* O vacancy with added N near the amorphous Al$_{2}$O$_{3}$/amorphous InGa$_{3}$Zn$_{2}$O$_{8}$ interface, within non-crystalline Al$_{2}$O$_{3}$, 0.7 Å from interface no. 1: HISS (remark: one site in one model; shallow levels aren't counted; the passivant doesn't stay bonded at the defect; includes a wider rearrangement of the stack; a more oxidized form may be more stable; a charge that is stable in HSE06 wasn't tried in r2SCAN) stable charge state at the VBM of amorphous InGa$_{3}$Zn$_{2}$O$_{8}$ 5 e
* O vacancy with added N near the amorphous HfO$_{2}$/amorphous InGa$_{3}$Zn$_{2}$O$_{8}$ interface, within non-crystalline InGa$_{3}$Zn$_{2}$O$_{8}$, 0.7 Å from interface no. 1: TASK (remark: one site in one model; shallow levels aren't counted; includes a wider rearrangement of the stack; a more oxidized form may be more stable) stable charge state at the VBM of amorphous InGa$_{3}$Zn$_{2}$O$_{8}$ 5 e